First-principles data

Q: What does r²SCAN give for Sc3Mg2Zr2Nb4Al9 (R3m)?
A: The total magnetic moment per atom is 0.05 μB/atom.